Calculated properties

Q: What does DFT-PBEsol give for B2 PdAl (110) (8.6 Å thick)?
A: The work function is 4.8 eV.